Calculated properties

ScLuO3 in R3, No. 146 by PBE → theoretical energy gap 4.3 eV
PtPdSi in P63/mmc by PBEsol → theoretical energy gap 0.0 eV
TlInN2 in P3m1, No. 156, +1% biaxial strain in the (10-10) plane by PBE0 → theoretical energy gap 0.8 eV
HfZr2O6 in I4/mmm, No. 139, at 6 GPa by HSE06@PBE → theoretical energy gap 5.4 eV
Si2GeSn in P-4m2, +1.2% biaxial strain in the (001) plane by LDA (remark: doubtful: the gap is so narrow that the bands may be crossed or inverted) → theoretical energy gap 0.1 eV
Ge2ZrSnO6 in R3m, No. 160, +1% biaxial strain in the (10-10) plane by B3LYP → theoretical energy gap 4.0 eV
monoclinic Nb6C5 in C2/m by RPBE → theoretical energy gap 0.0 eV; vs expt.: Nb6C5 (phase not stated): band gap 0 eV (a metal, no gap)
Tl3AsSe3 in R3m, No. 160, +2.25% shear strain between [1-100] and [11-20] by PBE0@PBE → theoretical energy gap 1.6 eV; vs expt.: unstrained Tl3AsSe3 (R3m): band gap 1.3 eV
CaZn3O4 in Pmm2 by HSE06@PBE → theoretical energy gap 3.0 eV
Sn2CGe in P3m1, No. 156 by PBEsol → theoretical energy gap 0.0 eV
KBaZrNbO6 in F-43m, No. 216 by r2SCAN → theoretical energy gap 2.8 eV
Cd3ZnS3Se in R3m, +2.4% biaxial strain in the (10-10) plane by PBEsol+D3 → theoretical energy gap 1.0 eV